Computed values

According to r2SCAN, alpha-BaZn2As2 (Pnma) has an RMS displacement per Cartesian direction of Zn atoms at 0 K of 4.8 pm, an RMS displacement per Cartesian direction of Zn atoms at 300 K of 10.6 pm, an RMS displacement per Cartesian direction of As atoms at 0 K of 4.2 pm, an RMS displacement per Cartesian direction of As atoms at 300 K of 9.1 pm, an RMS displacement per Cartesian direction of Ba atoms at 0 K of 4.1 pm and an RMS displacement per Cartesian direction of Ba atoms at 300 K of 10.6 pm.
According to r2SCAN, trigonal BaCa$_2$MgSi$_2$O$_8$ (P-3) has an RMS displacement per Cartesian direction of O atoms at 0 K of 5.9 pm, an RMS displacement per Cartesian direction of O atoms at 300 K of 9.0 pm, an RMS displacement per Cartesian direction of Mg atoms at 0 K of 4.8 pm, an RMS displacement per Cartesian direction of Mg atoms at 300 K of 7.0 pm, an RMS displacement per Cartesian direction of Si atoms at 0 K of 4.0 pm and an RMS displacement per Cartesian direction of Si atoms at 300 K of 6.2 pm.
According to r2SCAN, tetragonal CuInGa$_4$Se$_8$ (P-42m) has an RMS displacement per Cartesian direction of In atoms at 0 K of 4.1 pm and an RMS displacement per Cartesian direction of In atoms at 300 K of 10.6 pm.
At the r2SCAN level, rock-salt YN (Fm-3m) shows an RMS displacement per Cartesian direction of N atoms at 0 K of 5.7 pm, an RMS displacement per Cartesian direction of N atoms at 300 K of 7.1 pm, an RMS displacement per Cartesian direction of Y atoms at 0 K of 3.4 pm and an RMS displacement per Cartesian direction of Y atoms at 300 K of 6.0 pm.
According to r2SCAN, chalcopyrite zinc silicon diphosphide (I-42d) has an RMS displacement per Cartesian direction of Si atoms at 0 K of 4.7 pm, an RMS displacement per Cartesian direction of Si atoms at 300 K of 7.4 pm, an RMS displacement per Cartesian direction of P atoms at 0 K of 4.6 pm, an RMS displacement per Cartesian direction of P atoms at 300 K of 7.6 pm, an RMS displacement per Cartesian direction of Zn atoms at 0 K of 4.5 pm and an RMS displacement per Cartesian direction of Zn atoms at 300 K of 9.1 pm.
According to r2SCAN, zinc-blende gallium mononitride has an RMS displacement per Cartesian direction of N atoms at 0 K of 4.8 pm, an RMS displacement per Cartesian direction of N atoms at 300 K of 6.4 pm, an RMS displacement per Cartesian direction of Ga atoms at 0 K of 3.5 pm and an RMS displacement per Cartesian direction of Ga atoms at 300 K of 6.0 pm.
According to r2SCAN, Ca2TiO4 (Pnma) has an RMS displacement per Cartesian direction of O atoms at 0 K of 5.8 pm, an RMS displacement per Cartesian direction of O atoms at 300 K of 8.9 pm, an RMS displacement per Cartesian direction of Ca atoms at 0 K of 4.8 pm, an RMS displacement per Cartesian direction of Ca atoms at 300 K of 8.5 pm, an RMS displacement per Cartesian direction of Ti atoms at 0 K of 4.0 pm and an RMS displacement per Cartesian direction of Ti atoms at 300 K of 7.4 pm.
According to r2SCAN, cubic ordered In$_{0.25}$Ga$_{0.75}$As (P-43m) has an RMS displacement per Cartesian direction of Ga atoms at 0 K of 4.4 pm, an RMS displacement per Cartesian direction of Ga atoms at 300 K of 9.5 pm, an RMS displacement per Cartesian direction of As atoms at 0 K of 4.1 pm, an RMS displacement per Cartesian direction of As atoms at 300 K of 8.8 pm, an RMS displacement per Cartesian direction of In atoms at 0 K of 4.0 pm and an RMS displacement per Cartesian direction of In atoms at 300 K of 9.9 pm.
At the r2SCAN level, Cd4Al6O12Te (I-43m) shows an RMS displacement per Cartesian direction of O atoms at 0 K of 5.8 pm, an RMS displacement per Cartesian direction of O atoms at 300 K of 9.5 pm, an RMS displacement per Cartesian direction of Al atoms at 0 K of 4.4 pm, an RMS displacement per Cartesian direction of Al atoms at 300 K of 7.4 pm, an RMS displacement per Cartesian direction of Cd atoms at 0 K of 4.0 pm and an RMS displacement per Cartesian direction of Cd atoms at 300 K of 9.6 pm.
According to r2SCAN, orthorhombic barium metasilicate has an RMS displacement per Cartesian direction of O atoms at 0 K of 6.4 pm, an RMS displacement per Cartesian direction of O atoms at 300 K of 12.2 pm, an RMS displacement per Cartesian direction of Si atoms at 0 K of 4.4 pm, an RMS displacement per Cartesian direction of Si atoms at 300 K of 8.3 pm, an RMS displacement per Cartesian direction of Ba atoms at 0 K of 4.0 pm and an RMS displacement per Cartesian direction of Ba atoms at 300 K of 10.3 pm.
At the r2SCAN level, tetragonal rubidium tetracyanoborate (I4$_1$/a) (remark: The slope is steeper than 3 meV/K, far beyond any that we have tested, so it's doubtful) shows an RMS displacement per Cartesian direction of B atoms at 0 K of 6.9 pm, an RMS displacement per Cartesian direction of B atoms at 300 K of 15.8 pm, an RMS displacement per Cartesian direction of C atoms at 0 K of 7.6 pm, an RMS displacement per Cartesian direction of C atoms at 300 K of 16.9 pm, an RMS displacement per Cartesian direction of N atoms at 0 K of 9.1 pm and an RMS displacement per Cartesian direction of N atoms at 300 K of 20.4 pm.
At the r2SCAN level, orthorhombic MgZn$_2$S$_3$ (Cmc2$_1$) shows an RMS displacement per Cartesian direction of Mg atoms at 0 K of 5.9 pm, an RMS displacement per Cartesian direction of Mg atoms at 300 K of 10.7 pm, an RMS displacement per Cartesian direction of S atoms at 0 K of 5.1 pm, an RMS displacement per Cartesian direction of S atoms at 300 K of 9.4 pm, an RMS displacement per Cartesian direction of Zn atoms at 0 K of 4.8 pm and an RMS displacement per Cartesian direction of Zn atoms at 300 K of 10.5 pm.